pyridine adsorbed on amorphous Ta2O5 with 4.7 OH per nm², molecularly adsorbed at 0.79 per nm² | HSE06-D3//r2SCAN+rVV10 (remark: not checked against measurements; distant slab atoms move, so it may depend on the cell's size; one small patch, and a learned potential made the glass; the surface is metastable, as it has a lower form) | adsorption energy (negative if bound): -1.57 eV
amorphous In-Ga oxide (In:Ga = 1:1), O atom (bonded to 2 In and 1 Ga; 2.78 Å from the defect) at an O vacancy (charge 0; the missing O was bonded to 1 In and 2 Ga; nearest metals In at 1.3 Å, Ga at 1.6 Å, In at 3.5 Å, Ga at 3.5 Å and Ga at 3.5 Å) | HSE06 on r2SCAN geometries (remark: such values missed their lab check; a learned potential made the glass; includes a lasting rearrangement of the glass) | quadrupole coupling C_Q of ¹⁷O: 5.57 MHz
TiSi (titanium monosilicide) (Pnma), vacancy-mediated migration of Mg, substituting for Si, with an Si vacancy partner, cell setting b < c < a | optB86b-vdW on r2SCAN geometries (remark: not checked against measurements) | solute-vacancy binding energy (positive if they attract): 0.06 eV
otherwise H-covered 2×1 surface of 3C-SiC(001), reaction SiCl2(g) → SiCl2* (addition to dangling bonds; the Si atom bridges the two sites) at the two atoms of one dimer (bare Si and bare Si), 1.52 nm² slab cell | rev-vdW-DF2//r2SCAN+rVV10 (remark: not checked against measurements) | reaction energy (from the separated reactants to the product): -2.36 eV
wurtzite GaN (P63mc), F on N's site next to Mn on Ga's site, in its lowest form at each charge | HSE06 (remark: it may have changed its form; a charge isn't stable at this strain; not checked against measurements) | change in formation energy at +2% biaxial strain in the (001) plane (charge -1, Fermi level at the valence band top): -422 meV
fourth transition state in the aqueous cleavage of the Si-Si bond of SiH(NH2)2-SiH3 (a cluster model of silicon-rich nitride) by water, 3 further explicit waters, in pure water, associative path; at this point: Si-Si breaks | ωB97M-V/SMD//B3LYP-D4 | Si-Si Wiberg bond order (bond to the leaving group): 0.29 | intrinsic atomic orbital charge on the central Si: 1.49 e | intrinsic atomic orbital charge on the leaving Si: -0.24 e
the reaction Ru(C6H6)* → Ru* + C6H6* on Al-terminated RuAl(100) precovered with 9.3 Al per nm², 1.07 nm² cell | harmonic transition-state theory on RPBE//rev-vdW-DF2 (remark: only an estimate, as no saddle converged) | log10 of the forward rate constant in s⁻¹ (200 °C): 4.1 | log10 of the forward rate constant in s⁻¹ (300 °C): 5.8 | log10 of the forward rate constant in s⁻¹ (400 °C): 6.9 | log10 of the backward rate constant in s⁻¹ (300 °C, per site at unit coverages): 10.0
the aqueous reaction Si(NH2)3(SiH3) + H2O2 → Si(NH2)3(OSiH3) + H2O, undissociated molecules at 1 mol/L in pure water, no explicit solvent | ωB97M-V/C-PCM//B3LYP-D4 (remark: checked against only a few measurements) | Gibbs energy of reaction at 25 °C: -548.9 kJ/mol
cubic boron nitride, Ti at an interstitial site (Ti_i), 1e20 neutral defects per cm³ at 300 K, in the relaxation time approximation | PBEsol (partly with r2SCAN force constants) + T-matrix and Boltzmann transport (remark: the same calculation in r2SCAN missed its lab check; from a small supercell, whose images affect the defect strongly) | phonon frequency (below which 50% of the heat is carried): 4.8 THz | phonon mean free path (below which 50% of the heat is carried): 570 nm
H/Si(100)-(2×1) with one H at each end of every dimer, reaction Si-H* + InEt3 → Si-InEt2* + C2H6 (ligand exchange on a hydrogen-ended surface), periodic cell with a 1.18 nm² cross section | r2SCAN+rVV10 (remark: not checked against measurements) | adsorption energy before reaction (negative if bound): -0.70 eV | reaction energy (from the separated reactants to the separated products): -1.34 eV | reaction energy (from the separated reactants to the separated products, at the best site found): -1.45 eV | reaction energy (from the separated reactants to the adsorbed products, before desorption): -1.69 eV | desorption energy of the gaseous product: 0.36 eV
Ru(0001)-p(2×2)-O (θ = 1/4, hcp sites), O atom (bonded to C and Si) of intact adsorbed (3-aminopropyl)triethoxysilane, surface concentration Γ = 0.57 nm⁻² | r2SCAN ΔSCF on r2SCAN+rVV10 geometries (remark: not checked against measurements; the hole is probably overscreened in this small cell) | core-level O 1s binding-energy shift (relative to O bonded to C and Si in gaseous APTES, after adding the adsorbate-free surface's work function): 0.65 eV | final-state (screening) part of the O 1s shift (relative to O bonded to C and Si in gaseous APTES, after adding the adsorbate-free surface's work function): -1.32 eV
uncharged 180° domain wall in an SnS-type monolayer of Sn2SSe (Sn and S above, Sn and Se below), periodic array of walls, two per 6 cells, starting from a row with the metal above | LDA (remark: not checked against measurements; the wall may be at a saddle, and functionals differ widely) | wall energy (negative if stripes are preferred): 7.63 meV/Å | peak polar displacement between the walls as a share of the uniform layer's: 0.45
bare MgO(100), band of the antisymmetric C-H stretch of CH3 bonded to Mg and Si (mixed with the antisymmetric C-H stretch of CH3 bonded to Si; 2 modes per cell) at the reacting site after the step SiMe3(NMe2) → SiMe3* + NMe2*, 1.4 nm² cell | HSE06-D3(BJ) (remark: the product may have lower forms) | mean length of the stretching bonds: 1.094 Å
nitrogen on the oxygen site near the interface of SiO2 on polar-face GaN, 1.3 Å into the amorphous SiO2 from interface 1, the Ga face, (0001), of GaN against SiO2, at a site bonded to 1 Ga + 1 Si, Fermi level at the VBM of GaN, against N2 molecules and O2 molecules | HISS (remark: one site in one model; not checked against measurements) | formation energy (charge +1): 3.67 eV | formation energy (charge 0): 5.13 eV | formation energy (charge -1): 7.85 eV
diffusion of the interstitial H along the Σ5 (310)[001] symmetric tilt grain boundary in θ-CuAl2 | r²SCAN (remark: not checked against measurements) | segregation energy from the same defect in bulk CuAl2 (negative if bound): 0.02 eV
zincblende gallium phosphide, Cd replacing Ga neighboring Mg replacing Ga (Cd_Ga–Mg_Ga), charge -1, spin 1/2, about Cs symmetry, nucleus: Ga with 4 P at 2.30 to 2.37 Å, 2.3 Å from the atom with the most spin, mean of 2 alike | HSE06 (remark: the isotropic part lacks core polarization) | isotropic ⁶⁹Ga hyperfine coupling a: -46.2 MHz | axial ⁶⁹Ga hyperfine coupling b (A∥ = a + 2b): -1.22 MHz
SiHCl2–Cl bond-breaking step SiHCl3* → SiHCl2* + Cl* on Si-terminated CoSi2(111) with 6.3 CH2CHCH2 nm⁻² preadsorbed, simulation cell of 1.12 nm² in the surface plane | harmonic transition-state theory on RPBE//rev-vdW-DF2 (remark: the surface itself rearranges; the search may have missed a lower arrangement of the layer; the barrier may be too low, as DFT didn't follow the whole path; the reactant is unbound in this method, so this means little) | log10 of the forward rate constant in s⁻¹ (200 °C): -35.2 | log10 of the forward rate constant in s⁻¹ (300 °C): -26.9 | log10 of the forward rate constant in s⁻¹ (400 °C): -21.1
amorphous Al2O3 layer on beta-Ga2O3(-201), O atom (bonded to 2 Al at 1.76 Å and 1 Ga at 2.27 Å; 2.1 Å from the defect's centre; 0.9 Å into the amorphous Al2O3 from the interface) at an O vacancy (charge +2; 1.0 Å into the amorphous Al2O3 from the interface) in a stack | HSE06 ΔSCF (remark: atoms' shifts narrowly missed their lab check; one small model of the interface; the glass has partly ordered; includes this model's interface dipole) | core-level O 1s binding-energy shift (relative to the mean line inside the β-Ga2O3 without the defect): 0.61 eV
C (carbon) (Fd-3m), substitutional Mg dopant neighboring a substitutional Si dopant (Mg_C–Si_C), charge -1, spin 1/2, about Cs symmetry, nucleus: C with 4 C at 1.55 to 1.58 Å, 2.56 Å from the atom with the most spin, mean of 2 alike | HSE06 | principal ¹³C hyperfine value (smallest in size): 15.6 MHz | principal ¹³C hyperfine value (middle in size): 15.6 MHz | principal ¹³C hyperfine value (largest in size): 20.1 MHz | core-polarization part of the isotropic ¹³C hyperfine coupling: -1.03 MHz
one Ta atom adsorbed on a freestanding 1H-MoS2 monolayer bearing one upper-surface V_S, at 2% biaxial tension, adsorption minimum, atom coming from beneath the sheet | r2SCAN+rVV10 | Bader charge of Ta: 1.47 e | Hirshfeld moment of Ta: 0.07 μB | net spin moment: 1 μB | shortest Ta-Mo distance: 2.31 Å | shortest Ta-S distance: 2.31 Å
SiBr3OCH3 + CH3OH → SiBr2(OCH3)2 + HBr (gas-phase protonolysis) | PBE0-D3(BJ)//ωB97X-D3(BJ) (remark: the same calculation in ωB97M-V missed its lab check on activation energies) | activation enthalpy at 298 K (from separated reactants, singlet path): 47.9 kJ/mol
reaction CO* → C* + O* on Si-terminated NiSi2(111) precovered with 7.8 CO per nm², simulation cell of 1.15 nm² in the surface plane | rev-vdW-DF2 (remark: the layer has a lower arrangement that the search missed; the surface itself rearranges; the layer is metastable) | C-O distance in the transition state (breaking bond): 2.24 Å | magnitude of the transition state's imaginary frequency (rigid slab): 262 cm-1 | net Bader charge on the adsorbate in the transition state: -2.84 e | zero-point correction to the forward barrier: -0.05 eV
TaBr5···SiHCl reactant complex on the gas-phase insertion pathway to Ta(SiHBrCl)Br4, 2S+1 = 1 | ωB97M-V//ωB97X-D3(BJ) (remark: not checked against measurements) | enthalpy at 298 K relative to the separated reactants: -104.7 kJ/mol
SiH2Cl2 + CH3C(O)OH → SiHCl2OC(CH3)(O) + H2 (gas-phase protonolysis) | PBE0-D3(BJ)//ωB97X-D3(BJ) | reaction enthalpy at 298 K: -75.2 kJ/mol
α-cristobalite SiO2(101) with 4.9 NH2 per nm², etch step (*O)3Si(NH2) + H2O(g) → (*O)3Si(OH) + NH3(g) (H2O replacing NH2), periodic slab with a lateral area of 1.63 nm² | r2SCAN+rVV10 (remark: this method missed its lab check on barriers; the surface is metastable, as it has a lower form) | activation barrier (from the adsorbed state): 1.40 eV | transition-state energy (relative to the separated reactants): 0.82 eV | reverse barrier (from the adsorbed products): 1.49 eV
CH3C(CH2)NH2(ads) → CH2C(CH2)NH2(ads) + H(ads) on Al/Cu-terminated η2-CuAl(001) in the b < c < a axis setting | RPBE//rev-vdW-DF2 | activation barrier from the adsorbed reactant: 1.31 eV | energy of the transition state relative to the gas-phase reactant: 0.30 eV
HfO2 (hafnium oxide) (Pca21), Si replacing Hf neighboring Y replacing Hf (Si_Hf–Y_Hf), charge 0, spin 1/2, about C1 symmetry, nucleus: O with 1 Si at 1.71 Å and 3 Hf at 2.28 to 2.72 Å, 2.53 Å from the atom with the most spin | r2SCAN on HSE06 geometries (remark: a lower, rearranged state exists; the electron may be partly the host's own; in a test radical the isotropic part was over 25% off the all-electron value) | isotropic ¹⁷O hyperfine coupling a: -7.28 MHz | axial ¹⁷O hyperfine coupling b (A∥ = a + 2b): -5.87 MHz
I-doped wurtzite CdS (P6₃mc) with I on 1.39% of the S sites (2.8×10²⁰ cm⁻³), without spin-orbit coupling, r2SCAN+rVV10 cell size and shape kept as before doping, periodically spaced neutral dopants | r²SCAN (remark: not checked against measurements) | shift on doping of the lowest level into which the valence band edge splits: -0.238 eV | spectral weight of the lowest level into which the valence band edge splits: 7 % | shift on doping of the second-lowest level into which the valence band edge splits: 0.005 eV | spectral weight of the second-lowest level into which the valence band edge splits: 91 %
non-crystalline InGaZnO4 bearing 6.9 surface OH groups per nm², reaction OH* + EtOH → OEt* + H2O (surface group's replacement), periodic cell with a 1.16 nm² cross section | transition-state theory on RPBE//r2SCAN+rVV10 (remark: not checked against measurements; one patch of a glass that a learned potential made; the barrier may be largely the molecule's release from another site) | log10 of the rate of crossing the barrier in s⁻¹ (from the gas at 1 Torr, per free site, 100 °C): -10.1 | log10 of the rate of crossing the barrier in s⁻¹ (from the gas at 1 Torr, per free site, 200 °C): -8.0 | log10 of the rate of crossing the barrier in s⁻¹ (from the gas at 1 Torr, per free site, 300 °C): -6.6 | log10 of the rate of crossing the barrier in s⁻¹ (from the gas at 1 Torr, per free site, 400 °C): -5.6
CHOH adsorbed on the Ir(111) surface precovered with 2.9 × 10^14 PF3/cm², simulation cell of 1.03 nm² in the surface plane | rev-vdW-DF2 | shortest bond from adsorbate C to surface Ir: 1.91 Å | C-H bond length within the adsorbate: 1.10 Å | C-O bond length within the adsorbate: 1.31 Å | O-H bond length within the adsorbate: 0.99 Å
P on Si at the coincident-site interface of tetragonal MoSi2 (110) and β Si3N4 (0001), solute occupying the most compressed Si site, one per 0.53 nm², surface cells matched 3:1, rotated by 29.9°, Si3N4 strained 3.1% and 2.8% | r²SCAN (remark: not checked against measurements; an idealized interface, with no sites tried inside the Si3N4) | segregation energy from a substitutional site in bulk MoSi2 (negative if bound): 0.10 eV
O vacancy in the interface region of SiO2 on relaxed Si0.25Ge0.75(001), 0.1 Å into the Si0.25Ge0.75 from interface 1, total charge 0, reaction: Si-Si + H2 → Si-H + H-Si | r2SCAN + transition-state theory with a kT/h prefactor (remark: one path at one site in one model; may include a change elsewhere in the stack; not checked against measurements) | log10 of the zero-point-corrected reverse rate per second (at 125 °C): -11.3 | log10 of the zero-point-corrected reverse rate per second (at 400 °C): -1.2